First-principles data

With RPA@PBEsol//r²SCAN+rVV10, we obtain for SiCl4 adsorbed on 4H-SiC(000-1), with one H on each top C atom (coverage 1.02 per nm², intact) (remark: not checked against measurements) an adsorption energy (negative if bound) of -0.26 eV.
With r²SCAN+rVV10//rev-vdW-DF2, we obtain for MoCp(CO)2(NO) adsorbed on Mo(321) (remark: the same calculation in rev-vdW-DF2 missed its lab check) an adsorption energy (negative if bound) of -7.08 eV and a formation energy (against Mo(s), CH4(g), H2O(g), NH3(g) and H2(g)) of 6.36 eV.
Calculations on Hf(NEtMe)4 adsorbed on α-cristobalite SiO2(101) with 4.9 single silanols per nm² (coverage 0.61 per nm², intact) with rev-vdW-DF2//r²SCAN+rVV10 (remark: the same calculation in r2SCAN+rVV10 missed its lab check; at best metastable, as a reacted form is lower in r2SCAN+rVV10) yield an adsorption energy (negative if bound) of -0.96 eV.
With HSE06-D3//r²SCAN+rVV10, we obtain for SiH$_2$I$_2$ on F- and NH-terminated β-Si$_3$N$_4$(0001) (6.0 and 6.0 per nm², respectively) (molecular adsorbate, areal density 0.67 nm⁻²) (remark: not checked against measurements) an adsorption energy (negative if bound) of -0.62 eV.
With HSE06-D3//r²SCAN+rVV10, we obtain for atomic Cl adsorbed on Ge(110), with one H on each top Ge atom (adsorbate surface density 0.74 × 10¹⁸ m⁻²) (remark: not checked against measurements; a bond of the surface opens) an adsorption energy (negative if bound) of -1.61 eV and an adsorption energy (against half a free Cl2 molecule) of -0.30 eV.
With RPBE//rev-vdW-DF2, we obtain for CH3CH2CH3 adsorbed on Ru(10-15) (remark: the same calculation in rev-vdW-DF2 missed its lab check) an adsorption energy (negative if bound) of 0.15 eV and a formation energy (against CH4(g) and H2(g)) of 1.75 eV.
Calculations on H$_2$Se on clean Rh(111) (molecular adsorbate, areal density 1.01 nm⁻²) with vdW-DF2 (remark: the same calculation in r2SCAN+rVV10 missed its lab check; at best metastable, as a reacted form is lower in r2SCAN+rVV10) yield an adsorption energy (negative if bound) of -0.75 eV.
With RPA@PBEsol//r²SCAN+rVV10, we obtain for AlCl₃ on amorphous Al₂O₃ (7.2 F per nm²) (non-dissociative adsorption, θ = 0.90 nm⁻²) (remark: not checked against measurements; one small patch, and a learned potential made the glass; counts from the monomer, though the vapour can be largely dimers; the surface is metastable, as it has a lower form; a bond of the surface opens) an adsorption energy (negative if bound) of -1.75 eV.